Simulation summary

When CdS3Zn2 (Imm2) is calculated with PET-MAD-S 1.6+D3(BJ) (machine-learned potential), the mean atomic volume is 21.0 Å³/atom.